{"formula": "FNpO₃", "sg": "Immm, #71", "xc": "HSE", "theoretical band gap [eV]": 2.83}
{"formula": "As₂O₇Sn", "sg": "C2/c, #15", "xc": "r2SCAN+rVV10", "magnetic moment [μB/atom]": 0.00}